Calculated properties

We ran HSE12s on a (11-20)-oriented slab of ordered K0.5Na0.5GeAs (thickness: approx. 8 Å) and found that its E_vac − E_CBM is 2.59 eV.

We ran WC on the (0001) surface of corundum-type In2O3 (space group R-3c) (4.9 Å film) and found that its E_vac − E_CBM is 4.48 eV. As measured, In2O3 (Ia-3) has an electron affinity of 4.5 eV.

When the (11-20) facet of SrRhF6 (space group R-3m, rhombohedral) (10.8 Å slab) is calculated with r2SCAN+D3(BJ) (remark: doubtful: the smearing may have much effect on the result), the E_vac − E_CBM is 7.69 eV.

When the (010) surface of R-Nb2O5 (space group C2/m) (5.7 Å film) is calculated with HSE03, the E_vac − E_CBM is 3.43 eV. Experiment gives Nb2O5 (phase not stated) an electron affinity of 4.25 eV (from conduction band minimum versus vacuum).

When the (010) surface of Mg3S2Se (space group Immm) (7.9 Å film) is calculated with HISS, the E_vac − E_CBM is 2.43 eV.

We ran LDA on the (110) facet of manganese gallate (space group C2/m, monoclinic) (11.5 Å slab) (remark: not the ground state) and found that its E_vac − E_CBM is 4.47 eV.

When the (11-20) facet of ordered In0.5Al0.5Te (space group R3m, rhombohedral) (10.1 Å slab) is calculated with r2SCAN+SOC, the E_vac − E_CBM is 4.35 eV.

When the (100) facet of ordered Hg0.75Zn0.25Se (space group I-42m, tetragonal) (12.0 Å slab) is calculated with HSE06, the E_vac − E_CBM is 5.25 eV.

When a Se-for-S substitution (SeS) in a sheet of InBiS (1 of 12 replaced) is calculated with HISS, the E_vac − E_CBM is 3.15 eV.

When the (100) facet of cobalt tellurite (space group Pnma, orthorhombic) (12.0 Å slab) is calculated with PBEsol (remark: not the ground state), the E_vac − E_CBM is 5.28 eV.

When the (10-10) facet of CsNiI3 (space group P6_3/mmc, hexagonal) (20.5 Å slab) is calculated with HSE06 (remark: not the ground state), the E_vac − E_CBM is 3.01 eV.

When the (110) facet of monoclinic wolframite scandium niobate (7.3 Å slab) is calculated with PBEsol, the E_vac − E_CBM is 3.74 eV.

We ran r²SCAN on Ti substituting for Sc in a sheet of ScPS4 (1 in 6) and found that its E_vac − E_CBM is 4.63 eV.

We ran HSE06 on the (110) surface of LiMgN (space group F-43m) (3.5 Å film) and found that its E_vac − E_CBM is 1.90 eV.

We ran PBEsol on the (10-11) facet of tungsten dinitride (space group P6_422, hexagonal) (11.9 Å slab) and found that its E_vac − E_CBM is 4.94 eV.

When the (110) surface of monoclinic AlNbO4 (space group C2/m) (10.7 Å film) is calculated with LDA, the E_vac − E_CBM is 3.99 eV.